DFT results

r²SCAN run on 3R beta-CuSCN (space group R3m), (11-20) surface, terminated by CuSCN over CuSCN finished: surface energy per unit area = 0.1 J/m²
r2SCAN with HSE06 band edges run on orthorhombic Ag3AsS4 (space group Pmn21), S-on-As antisite defect (S_As) finished: (0/+) charge transition level above the VBM = 0.73 eV, (0/+) charge transition level below the CBM = 0.84 eV, (-/0) charge transition level above the VBM = 1.02 eV, (-/0) charge transition level below the CBM = 0.55 eV
r2SCAN+rVV10 with HSE06 band edges run on monoclinic Sr3Si2As4 (space group C2/c), Sn at the As position (Sn_As), site 8f at 0.25 0.2 0.28 finished: number of singly occupied orbitals in the +1 charge state = 0.00, number of singly occupied orbitals in the 0 charge state = 1, number of singly occupied orbitals in the -1 charge state = 0.00
r²SCAN run on tetragonal LaIrSiP (space group P4/nmm), (001) surface, terminated by P over La finished: mean of the two principal surface stresses (tension positive) = 1.2 N/m
r²SCAN run on MgCu2-type BaRh2, (100) surface, terminated by a half-occupied layer of Ba over 2 Rh finished: surface energy per unit area = 1.0 J/m²
r2SCAN+rVV10 run on Sb8Se3S9 (space group P-1), neutral S vacancy, site 2i at 0.48 0.81 0.21, S-rich finished: formation energy before geometry optimization = 2.15 eV, total magnetic moment change ΔM = 0.0 μ_B
r2SCAN with HSE06 band edges run on Na4PbO4 (space group P-1), Al on Pb's site finished: number of singly occupied orbitals in the +1 charge state = 2, number of singly occupied orbitals in the 0 charge state = 1, number of singly occupied orbitals in the -1 charge state = 0.00
r²SCAN run on Gd3CuSiS7 (space group P63), (10-10) surface, ending in S over S and Gd finished: outward relaxation of surface S atoms relative to the slab center = -0.02 Å
r²SCAN run on C15 ZrIr2, (110) surface, terminated by a half-occupied layer of Ir over ZrIr finished: mean tensile surface stress τ (in-plane average) = 1.7 N/m
HSE run on zinc-blende GaSb, interstitial P diffusion, q=-1 (remark: The final single points moved r2SCAN's barrier by +0.25 eV, so it depends on the k-points, or on which electronic state a run finds) finished: migration barrier for 3D diffusion = 0.85 eV
HSE run on Li4Ga3Si3O12Br sodalite, (211) surface, terminated by O (out of LiO) over a half-occupied layer of Li and O, from the bulk band edges finished: ionization potential (IP) = 8.5 eV
r2SCAN+rVV10 with HSE06 band edges run on MgCdSe2 (space group P-4m2), Li on Mg's site (remark: further charges may be stable) finished: ZPL energy for electron capture by the 0 charge state = 1.87 eV, Franck–Condon shift for electron capture at charge 0 = 0.47 eV, average phonon energy for electron capture in charge state 0 = 25 meV, Huang–Rhys factor S (lower bound, electron capture, q = 0) = 19.1, classical electron capture barrier for charge state 0 = 1.03 eV, peak emission energy E_em for electron capture at charge 0 (if radiative) = 1.40 eV
HSE run on rock-salt MgO, complex formed by B at the Mg position and N at the O position (B_Mg–N_O) finished: binding energy of the complex ((B_Mg-N_O)⁰ formed from B_Mg⁺ + N_O⁻, energy released on pairing) = 2.10 eV, binding energy of the complex ((B_Mg-N_O)²⁻ formed from B_Mg⁻ + N_O⁻, energy released on pairing) = 1.55 eV
r²SCAN run on BaNi9P5 (space group P63/mmc), (10-10) surface, ending in 2 P over 2 Ni and, on the other side, ending in 2 Ni over 2 P finished: mean E_surf = 1.58 J/m², mean tensile surface stress τ (in-plane average) = 1.0 N/m
r2SCAN+rVV10 run on laitakarite (Bi4Se2S), (0001) surface, terminated by Se over Bi and, on the other side, terminated by Bi over Bi finished: mean E_surf = 0.20 J/m², cleavage energy E_cl = 25.3 meV/Å², mean tensile surface stress τ (in-plane average) = 0.7 N/m
DD-RSH-CAM run on B-Nb2O5 (space group C2/c), F at the O position (F_O), site 8f at 0.11 0.45 0.97 (remark: further charges may be stable) finished: free-to-bound emission linewidth at 300 K (hole capture in charge state 0) = 0.72 eV